First-principles data

a-InGaZnO4, O atom (bonded to 3 In and 1 Ga; 3.05 Å from the defect) at an O vacancy holding one H (charge -1; as H on metal; the missing O was bonded to 1 In and 3 Zn; nearest metals In at 1.4 Å, Zn at 2.2 Å, Zn at 2.4 Å, Zn at 3.0 Å and In at 3.2 Å)
functional: LAK on r²SCAN geometries
remark: such values missed their lab check; a learned potential made the glass; metals trap two of the electrons, and in HSE06 such forms are almost never as stable as charge +1; includes a lasting rearrangement of the glass
C_Q (e²qQ/h) of ¹⁷O: -2.59 MHz